SrZnSnSe4 (Ama2) by r²SCAN → refractive index na (E ∥ a) 2.329, index of refraction for b-polarized light 2.440, refractive index for light polarized along the c axis 2.646